Calculated properties

r²SCAN predicts that SrCa3CdO5 (R3m) has an atomic volume of 14.2 Å^3/atom.
r²SCAN predicts that GeSi$_2$O$_6$ (C2) has an atomic volume of 12.9 Å^3/atom.